As4KNa3Pt4S8 (space group P1), (001) face, against: InP by r²SCAN+rVV10 (remark: from the mean of two faces 0.4 eV apart) -> semilocal ionisation energy 4.74 eV, semilocal electron affinity 2.91 eV